Crystal & Space group & System & Theory & Remark & Orientationally averaged effective hole mass (harmonic average) [m₀] \\
\hline
NbVO$_5$ & No. 129 & +0.75% uniaxial deformation along [100] & r2SCAN+rVV10 & - & 2.168 \\
C$_{17}$H$_{10}$N$_5$O$_8$Te$_4$ & No. 2 & - & optB86b-vdW & doubtful & 1.074 \\